When hexagonal ZrCu2Sn intermetallic (space group P63/mmc) is calculated with LDA, the optical reflectivity at a wavelength of 589 nm is 56.65 %, the refractive index at 589 nm is 4.643, the Im(ñ) at 589 nm is 3.317, the refractive index at 193 nm is 1.376 and the Im(ñ) at 193 nm is 2.445. When tetragonal strontium calcium selenide (SrCaSe4) (space group P4/nbm) (fixed SrCaTe4 cell) is calculated with evGW0@PBEsol, the optical reflectivity at a wavelength of 589 nm is 16.09 %, the refractive index at 589 nm is 2.340, the Im(ñ) at 589 nm is 0.000, the refractive index at 193 nm is 2.034 and the Im(ñ) at 193 nm is 1.359. When CdPbAs2 (space group Ama2) is calculated with GAM, the optical reflectivity at a wavelength of 589 nm is 37.53 %, the refractive index at 589 nm is 3.058, the Im(ñ) at 589 nm is 1.765, the refractive index at 193 nm is 0.865 and the Im(ñ) at 193 nm is 1.913. We ran r²SCAN on Ti6Al2O (space group P-3m1) and found that its optical reflectivity at a wavelength of 589 nm is 54.85 %, its refractive index at 589 nm is 3.068, its Im(ñ) at 589 nm is 3.261, its refractive index at 193 nm is 1.555 and its Im(ñ) at 193 nm is 1.763. When cubic strontium tin platinum oxide (Sr2SnPtO6) (space group Fm-3m) is calculated with optB88-vdW, the optical reflectivity at a wavelength of 589 nm is 18.96 %, the refractive index at 589 nm is 2.536, the Im(ñ) at 589 nm is 0.116, the refractive index at 193 nm is 1.958 and the Im(ñ) at 193 nm is 0.852. When orthorhombic Mo5V3 intermetallic (space group Cmmm) is calculated with GGA-PBEsol, the optical reflectivity at a wavelength of 589 nm is 58.18 % and the refractive index at 193 nm is 0.744. We ran GGA-PBEsol on orthorhombic calcium mercury germanide (CaHgGe) (space group Pnma) and found that its optical reflectivity at a wavelength of 589 nm is 59.90 %, its refractive index at 193 nm is 0.945 and its Im(ñ) at 193 nm is 1.901. We ran r²SCAN on cubic hafnium indium nitride (Hf3InN) (space group Pm-3m) (fixed Ti3InN cell) and found that its optical reflectivity at a wavelength of 589 nm is 41.64 %, its refractive index at 589 nm is 3.066, its Im(ñ) at 589 nm is 2.117, its refractive index at 193 nm is 1.534 and its Im(ñ) at 193 nm is 2.160. We ran GGA-PBEsol on rock-salt ZnS (space group Fm-3m) and found that its optical reflectivity at a wavelength of 589 nm is 30.75 %, its refractive index at 589 nm is 3.489, its Im(ñ) at 589 nm is 0.008, its refractive index at 193 nm is 1.466 and its Im(ñ) at 193 nm is 2.413. Experiment gives ZnS (phase not stated) a refractive index of 2.368 (single crystal, at 589.3 nm, 300 K). We ran GGA-PBEsol on tetragonal Ta2Cu3 intermetallic (space group P4/nmm) and found that its optical reflectivity at a wavelength of 589 nm is 52.91 %, its refractive index at 589 nm is 2.446, its Im(ñ) at 589 nm is 2.984, its refractive index at 193 nm is 1.428 and its Im(ñ) at 193 nm is 2.242. We ran LAK on rhombohedral calcium yttrium selenide (CaYSe2) (space group R-3m) ((0001) in-plane biaxial strain of +4.5%) and found that its optical reflectivity at a wavelength of 589 nm is 7.047 %, its refractive index at 589 nm is 1.264, its Im(ñ) at 589 nm is 0.560, its refractive index at 193 nm is 2.406 and its Im(ñ) at 193 nm is 1.823. We ran mBJ on monoclinic tantalum arsenide (TaAs2) (space group C2/m) ([010], [001] shear strain component = +1.5%) and found that its optical reflectivity at a wavelength of 589 nm is 48.01 %, its refractive index at 589 nm is 4.792, its Im(ñ) at 589 nm is 1.822, its refractive index at 193 nm is 1.737 and its Im(ñ) at 193 nm is 2.788. We ran GGA-PBEsol on cubic LaCoO3 (space group Pm-3m) and found that its optical reflectivity at a wavelength of 589 nm is 27.04 %, its refractive index at 589 nm is 1.508, its Im(ñ) at 589 nm is 1.406, its refractive index at 193 nm is 1.914 and its Im(ñ) at 193 nm is 1.463. When orthorhombic tantalum germanide (TaGe2) (space group Pnma) is calculated with r²SCAN, the optical reflectivity at a wavelength of 589 nm is 40.41 %, the refractive index at 589 nm is 3.862, the refractive index at 193 nm is 1.767 and the Im(ñ) at 193 nm is 3.338. We ran HSE06+BSE on tetragonal lithium lutetium hydride (LiLuH4) (space group I41/a) and found that its optical reflectivity at a wavelength of 589 nm is 15.48 % and its refractive index at 589 nm is 2.297. When tetragonal MgNi5Sn intermetallic (space group P4/mmm) is calculated with GGA-PBEsol, the optical reflectivity at a wavelength of 589 nm is 65.01 %, the refractive index at 589 nm is 2.085, the Im(ñ) at 589 nm is 3.784, the refractive index at 193 nm is 0.940, the Im(ñ) at 193 nm is 1.840 and the lowest optical phonon frequency at Γ (imaginary shown as negative) is 102.5 cm^-1. We ran r²SCAN on tetragonal calcium manganese oxide (CaMnO2) (space group P4/mmm) (fixed CaFeO2 cell) and found that its optical reflectivity at a wavelength of 589 nm is 14.23 %, its refractive index at 589 nm is 1.784, its Im(ñ) at 589 nm is 0.754, its refractive index at 193 nm is 1.734 and its Im(ñ) at 193 nm is 0.878. When ferberite (FeWO4) (space group P2/c) is calculated with r²SCAN (remark: doubtful: two programs disagree under PBEsol), the optical reflectivity at a wavelength of 589 nm is 14.91 %, the refractive index at 589 nm is 2.243, the Im(ñ) at 589 nm is 0.164 and the Im(ñ) at 193 nm is 1.165. Experiment gives it a refractive index of 2.4 (ferberite, at 671 nm). We ran r2SCAN-L on tetragonal Hf2IrRhPd2Ga2 (space group P-4m2) and found that its optical reflectivity at a wavelength of 589 nm is 39.11 %, its refractive index at 589 nm is 3.121, its Im(ñ) at 589 nm is 1.876, its refractive index at 193 nm is 1.610 and its Im(ñ) at 193 nm is 2.385. When rhombohedral Au6Al intermetallic (space group R-3) (at 20 GPa) is calculated with r²SCAN, the optical reflectivity at a wavelength of 589 nm is 79.19 %, the Im(ñ) at 589 nm is 3.645 and the Im(ñ) at 193 nm is 1.424. We ran GGA-PBEsol on orthorhombic Pd3Au3In2 intermetallic (space group Pmmm) (-1.5% [001] uniaxial strain, lateral dimensions fixed) and found that its optical reflectivity at a wavelength of 589 nm is 61.73 %, its refractive index at 589 nm is 2.375, its Im(ñ) at 589 nm is 3.665, its refractive index at 193 nm is 1.556 and its Im(ñ) at 193 nm is 1.779. When Ruddlesden-Popper Ba2SnO4 (+2% [110] uniaxial strain, lateral dimensions fixed) is calculated with HSE06+BSE, the optical reflectivity at a wavelength of 589 nm is 13.18 % and the refractive index at 589 nm is 2.140. We ran r²SCAN on Mg4TaAg5 (space group P4/mmm) and found that its optical reflectivity at a wavelength of 589 nm is 64.69 %, its refractive index at 589 nm is 2.546 and its Im(ñ) at 193 nm is 1.435. We ran GGA-PBEsol on monoclinic gold silver telluride (AuAg2Te2) (space group C2/m) ((010) biaxial strain, ε∥ = +2.4%, ε⊥ = 0) and found that its optical reflectivity at a wavelength of 589 nm is 50.39 %, its refractive index at 589 nm is 2.872, its Im(ñ) at 589 nm is 2.857, its refractive index at 193 nm is 1.253 and its Im(ñ) at 193 nm is 1.720.